* non-crystalline SiO2 with 4.1 surface OH groups per square nanometer, reaction O-H* + Ru(EtCp)(dmpd) → O-Ru(EtCp)* + Hdmpd (Ru(EtCp)(dmpd) = (2,4-dimethylpentadienyl)(ethylcyclopentadienyl)ruthenium) at a full inhibitor layer of (dimethylamino)trimethylsilane (bound by SiMe3(NMe2) + H* → SiC3H9* + C2H7N; 2.8 per nm²), less one molecule per cell,, cell footprint 1.45 nm², gas pressure set to 10 Pa: transition-state theory on HSE06-D3(BJ)//r2SCAN+rVV10 (remark: not checked against measurements; from a constrained structure, not a true saddle; one patch of a glass that a learned potential made; the slab has a lower form; the top may be a constrained point on the way into the layer; with estimated vibrations) log10 of the net rate per site in s⁻¹, ignoring competing reactions (150 °C) -15.8, log10 of the net rate per site in s⁻¹, ignoring competing reactions (250 °C) -13.1, log10 of the net rate per site in s⁻¹, ignoring competing reactions (350 °C) -11.2
* β-Si3N4(0001) with surface group densities of 6.0 nm⁻² (OH) and 6.0 nm⁻² (NH), reaction O-H* + HfCl4 → O-HfCl3* + HCl at a full inhibitor layer of bis(dimethylamino)dimethylsilane (bound by SiMe2(NMe2)2 + H* → SiC4H12N* + C2H7N; 2.0 per nm²), less one molecule per cell,, cell footprint 1.50 nm², gas pressure set to 10 Pa: transition-state theory on r2SCAN+rVV10 (remark: not checked against measurements; from a constrained structure, not a true saddle; the slab has a lower form; with estimated vibrations) log10 of the net rate per site in s⁻¹, ignoring competing reactions (150 °C) -4.8, log10 of the net rate per site in s⁻¹, ignoring competing reactions (250 °C) -1.4, log10 of the net rate per site in s⁻¹, ignoring competing reactions (350 °C) 0.1
* non-crystalline HfO2 with 6.7 surface OH groups per square nanometer, reaction O-H* + HfCp(NMe2)3 → O-Hf(C5H5)(NMe2)2* + HNMe2 (HfCp(NMe2)3 = (cyclopentadienyl)tris(dimethylamido)hafnium) at a full inhibitor layer of trichloro(propyl)silane (bound by Si(nPr)Cl3 + H* → SiC3H7Cl2* + HCl; 2.5 per nm²), less one molecule per cell,, cell footprint 1.19 nm², gas pressure set to 10 Pa: transition-state theory on ωB97M-V//r2SCAN+rVV10 (remark: not checked against measurements; a surface atom is drawn up, over an unknown barrier; from a constrained structure, not a true saddle; one patch of a glass that a learned potential made; the top may be a constrained point on the way into the layer; with estimated vibrations) log10 of the net rate per site in s⁻¹, ignoring competing reactions (150 °C) -11.5, log10 of the net rate per site in s⁻¹, ignoring competing reactions (250 °C) -10.7, log10 of the net rate per site in s⁻¹, ignoring competing reactions (350 °C) -10.1
* clean ruthenium (0001) surface, reaction CF3COOH → O2CCF3* + H*, cell footprint 1.01 nm², gas pressure set to 10 Pa: transition-state theory on optB88-vdW//r2SCAN+rVV10 (remark: r2SCAN+rVV10 missed its lab check on sticking probabilities; assumes that the H is carried off) log10 of the net rate per site in s⁻¹, ignoring competing reactions (150 °C) 4.4, log10 of the net rate per site in s⁻¹, ignoring competing reactions (250 °C) 4.3, log10 of the net rate per site in s⁻¹, ignoring competing reactions (350 °C) 4.3, log10 of the net rate per site in s⁻¹, ignoring competing reactions (450 °C) 4.2